## a free-standing (011) film of 3 cation layers cut from antipolar orthorhombic (Pbca) HfO2, indexed on a 10.0 × 5.2 × 5.0 Å cell, bare
r²SCAN+rVV10 results
remark: not checked against measurements; the film left that phase as it relaxed, and what it became depends on the search
effective coordination number in cation layer 1 (counted from the surface, mean of both faces): 5.2
effective coordination number in cation layer 2 (counted from the surface, mean of both faces): 5.7

## unsupported (111) nanosheet comprising 5 cationic layers of c-ZrO2 (Fm-3m), at -1.5% biaxial strain, bare, held to its symmetry
r²SCAN+rVV10 results
remark: not checked against measurements; keeps its phase only while its symmetry is held
effective coordination number in cation layer 1 (counted from the surface, mean of both faces): 7.0
effective coordination number in cation layer 2 (counted from the surface, mean of both faces): 8.0
effective coordination number in cation layer 3 (counted from the surface, mean of both faces): 8.0